Computed values

Formula	Symmetry	System	Theory	Remark	Result
Sn4Si12C4Ge11P	Cm	-	r²SCAN	-	lattice constant a 22.57 Å; lattice constant b 7.640 Å; lattice constant c 7.728 Å
PbTaNbV<sub>2</sub>O<sub>11</sub>	R3m, No. 160	-	GGA-PBEsol	-	formation energy -2.5 eV/atom
PtNi<sub>2</sub>Cu<sub>3</sub>	Cm, No. 8	neutral Pt antisite on the Cu site (site 3 of 3), 36-atom supercell	r²SCAN	doubtful	spin polarisation near the Fermi level -47.04 %
(100)-oriented AlBAs<sub>2</sub> surface	P-4m2, No. 115	9.1 Å thick	DFT-LDA	doubtful: the gap is so narrow that the bands may be crossed or inverted	theoretical smallest direct gap 0.446 eV
CdZnGeO4	Cm	neutral O vacancy (site 2 of 8), 28-atom cell, from the pure elements	vdW-DF-C09	doubtful: it includes the strain energy of another functional's geometry	formation energy 3.4 eV
CoCu<sub>2</sub>Al<sub>2</sub>	I4mm, No. 107	-	r²SCAN	-	density of states within about 0.2 eV of the Fermi level 0.403 states/eV per atom; spin polarisation near the Fermi level -21.04 %; largest spin moment on one atom 0.951 μB
AlVNb<sub>2</sub>O<sub>8</sub>	Cm, No. 8	-	WC	doubtful: it includes the strain energy of another functional's geometry	formation energy -2.7 eV/atom
L12 PtNi<sub>3</sub>	-	Au substitutional on Ni, 1-in-24 replacement	HSE	doubtful: the cell isn't fully relaxed	density of states within about 0.4 eV of the Fermi level 0.380 states/eV per atom; spin polarisation near the Fermi level -56.02 %; net spin moment of the cell 25.4 μB; largest spin moment on one atom 1.259 μB
Ca<sub>3</sub>Pt<sub>4</sub>Ga<sub>4</sub>	I-42m, No. 121	Hg substitutional on Ga, 1-in-12 replacement	PET-OMat-S (machine-learned potential)	-	substitution energy 1.1 eV
CaFe<sub>4</sub>Al<sub>8</sub>	I4/mmm, No. 139	neutral missing Al atom (10-fold site), 26-atom supercell	HSE	-	density of states within about 0.4 eV of the Fermi level 0.288 states/eV per atom; spin polarisation near the Fermi level -20.28 %; net spin moment of the cell 19.62 μB; largest spin moment on one atom 2.714 μB
TaSn<sub>2</sub>S<sub>4</sub>Se<sub>2</sub>	-	Cl substitutional on S (next to 3 Sn) in a sheet, 1-in-12 replacement	PET-OMAD-S (machine-learned potential)	-	substitution energy -0.6 eV
InGa<sub>3</sub>N<sub>2</sub>Sb<sub>2</sub>	R3m, No. 160	-	HSE	-	density of states within about 0.4 eV of the Fermi level 0.143 states/eV per atom
(11-20)-oriented Y<sub>2</sub>Ni<sub>2</sub>Te surface	P-6m2, No. 187	8.0 Å thick	r2SCAN+rVV10	-	surface energy 1.4 J/m2
In<sub>6</sub>Se<sub>3</sub>S<sub>5</sub>	R3m, No. 160	P substitutional on S (site 1 of 3), 1-in-10 replacement	r²SCAN	-	density of states within about 0.4 eV of the Fermi level 0.153 states/eV per atom
Pb<sub>3</sub>S<sub>2</sub>Se	P2<sub>1</sub>/m, No. 11	-	GGA-PBEsol	doubtful: it relaxed to a cell whose proportions differ from the given one's by over 8%	theoretical smallest direct gap 0.173 eV
La<sub>3</sub>Pt<sub>3</sub>InGaSn	Pm, No. 6	-	r2SCAN+SOC	-	formation energy -1.1 eV/atom